DFT results

a-SiO<sub>2</sub> slab with 4.1 surface OH per nm², Mo(C6H6)2 adsorbed on a full inhibitor layer of bis(dimethylamino)dimethylsilane (bound by SiMe2(NMe2)2 + H* → SiC4H12N* + C2H7N; 2.1 per nm²), 1.45 nm² cell, gas at 10 Pa by transition-state theory on r2SCAN+rVV10 (remark: not checked against measurements; a structure isn't fully relaxed; one patch of a glass that a learned potential made; the slab has a lower form; with estimated vibrations) => base-10 logarithm of the equilibrium fractional coverage of the intact adsorbate at 250 °C, without reactions -6.5